First-principles data

gallium diffusing through bulk rhodium; r2SCAN (remark: this method missed its lab check); Ga–V pair migration energy (Rh sites): 1.64 eV